Calculated properties

## gaseous InFBr, name: bromofluoroindium
ωB97M-V//ωB97X-D3(BJ) results
remark: not checked against measurements
vertical IP: 9.29 eV
first adiabatic ionization energy: 8.31 eV
vertical electron affinity (VEA): 2.72 eV
adiabatic EA: 3.25 eV
vertical electron detachment energy of the anion: 3.61 eV